First-principles data

At the r2SCAN + SOC + Boltzmann transport level, hexagonal close-packed Ru shows an a-axis electron mean free path at 295 K, ρλ/ρph of 7.21 nm, an electron mean free path λ along c at 295 K, from the ρλ product and the phonon-limited resistivity of 6.96 nm, a current-weighted electron mean free path along the a axis at 295 K of 8.75 nm and a current-weighted electron MFP along c at 295 K of 8.42 nm.

According to r2SCAN + T-matrix and Boltzmann transport, a tantalum-for-zinc substitution (Ta_Zn) in rhombohedral Ga1 In1 O4 Zn1 [#160] (ordered approximant, 1e20 defects/cc, each with charge +3, excl. free-carrier scattering, directional avg.) (remark: this method missed its lab check on dopants that give free carriers; the real, disordered material conducts heat much less well) has a lattice thermal conductivity at 300 K with defect scattering from the mass difference only of 19.4 W/mK.

At the HSE06 on r2SCAN geometries level, a Zn atom (bonded to 4 O at 1.91 to 2.03 Å) in a-InGaZnO (In:Ga:Zn = 2:1:3) (pristine, quenched model 1) (remark: such values missed their lab check; a learned potential made the glass) shows a ⁶⁷Zn quadrupole coupling constant (C_Q) of 23.9 MHz.

According to hybrid DFT (HSE06), an oxygen divacancy (Va_O–Va_O) in m-HfO₂ (charge -1, spin 1/2, on the O site with 4 Hf at a mean 2.20 Å and the O site with 4 Hf at a mean 2.20 Å, about Ci symmetry, nucleus: O with 3 Hf at 2.03 to 2.11 Å, 3.6 Å from the atom with the most spin, mean of 2 alike) has a Np↑ − Np↓ in the atom's PAW sphere of 0.007 electrons.